First-principles data

formula, symmetry, case, method, enthalpy relative to the NiAs type structure [meV/atom]
CaTe, Pm-3m, at 1.5 GPa, GGA-PBEsol, 229.0